{"compound": "InF3 surface with (01-12) orientation", "system": "reaction In(Me2amd)2* + F* → In vacancy + InF(Me2amd)2(g) (Me2amd = N,N'-dimethylacetamidinate) at a top In atom (originally bonded to 6 F), in-plane supercell area: 1.17 nm2", "method": "r²SCAN+rVV10", "remark": "not checked against measurements; a state may be metastable", "desorption energy of the etching product [eV]": 4.05}
{"compound": "a-HfO2 with an areal fluorine density of 6.7×10¹⁴ cm⁻²", "system": "reaction HfBr2* + 2 F* → Hf vacancy + HfF2Br2(g) at a top Hf atom (originally bonded to 5 F and 1 O), in-plane supercell area: 1.19 nm2", "method": "RPBE//r²SCAN+rVV10", "remark": "not checked against measurements; a state may be metastable; one patch of a glass that a learned potential made; the surface is metastable, as it has a lower form", "desorption energy of the etching product [eV]": 1.12}
{"compound": "NiCl2(10-14)", "system": "reaction NiI* + Cl* → Ni vacancy + NiClI(g) at a top Ni atom (originally bonded to 5 Cl), 1.44 nm² cell", "method": "ωB97M-V//r²SCAN+rVV10", "remark": "not checked against measurements", "desorption energy of the etching product [eV]": 3.41}
{"compound": "a-Al2O3 with an areal fluorine density of 7.2×10¹⁴ cm⁻²", "system": "reaction Al(NH3)* + 3 F* → Al vacancy + AlF3(NH3)(g) at a top Al atom (originally bonded to 2 O and 2 F), in-plane supercell area: 1.11 nm2", "method": "RPBE//r²SCAN+rVV10", "remark": "not checked against measurements; a state may be metastable; one patch of a glass that a learned potential made; the surface is metastable, as it has a lower form", "desorption energy of the etching product [eV]": 1.15}
{"compound": "fluorine-passivated β-Ga2O3(010) with 11.6 fluorine atoms per nm²", "system": "reaction GaBr3* → Ga vacancy + GaBr3(g) at a top Ga atom (originally bonded to 3 F and 2 O), in-plane supercell area: 1.37 nm2", "method": "RPBE//r²SCAN+rVV10", "remark": "not checked against measurements; a state may be metastable; the surface is metastable, as it has a lower form", "desorption energy of the etching product [eV]": 1.40}
{"compound": "amorphous AlOF", "system": "reaction Al(NH3)2* + 3 F* → Al vacancy + AlF3(NH3)2(g) at a top Al atom (originally bonded to 4 F and 2 O), for a reconstructed variant of the surface, lateral cell area 1.39 nm²", "method": "ωB97M-V//r²SCAN+rVV10", "remark": "not checked against measurements; a state may be metastable; one site of one small amorphous model", "desorption energy of the etching product [eV]": 4.13}
{"compound": "(11-20) surface of α-AlF3", "system": "reaction Al(acac)* + 2 F* → Al vacancy + AlF2(acac)(g) at a top Al atom (originally bonded to 5 F), in-plane supercell area: 1.39 nm2", "method": "HSE06-D3(BJ)//r²SCAN+rVV10", "remark": "not checked against measurements", "desorption energy of the etching product [eV]": 4.23}
{"compound": "CoCl2 surface with (10-14) orientation", "system": "reaction Co(acac)* + Cl* → Co vacancy + CoCl(acac)(g) at a top Co atom (originally bonded to 5 Cl), in-plane supercell area: 1.49 nm2", "method": "rev-vdW-DF2//r²SCAN+rVV10", "remark": "not checked against measurements", "desorption energy of the etching product [eV]": 1.54}
{"compound": "HfF4 surface with (100) orientation", "system": "reaction Hf(TMEDA)* + 4 F* → Hf vacancy + HfF4(TMEDA)(g) (TMEDA = tetramethylethylenediamine) at a top Hf atom (originally bonded to 6 F), in-plane supercell area: 1.52 nm2", "method": "r²SCAN+rVV10", "remark": "not checked against measurements", "desorption energy of the etching product [eV]": 3.56}